{"formula": "Mn3FeB2C2", "sg": "Pm", "xc": "MACE-MPA-0 (machine-learned potential)", "remark": "doubtful: it relaxed to a cell whose proportions differ from the given one's by over 8%", "formation energy per atom [eV per atom]": -0.12}
{"formula": "Ba3NiRu2Ir3Sb2As4", "sg": "P1", "xc": "r²SCAN", "formation energy per atom [eV per atom]": -0.69}
{"formula": "HfTiSnS6", "sg": "R3", "xc": "MS1", "remark": "doubtful: it includes the strain energy of another functional's geometry", "formation energy per atom [eV per atom]": -1.07}
{"formula": "Rh2Pt3", "sg": "I4/mmm", "xc": "vdW-DF2", "remark": "doubtful: it includes the strain energy of another functional's geometry", "formation energy per atom [eV per atom]": 0.15}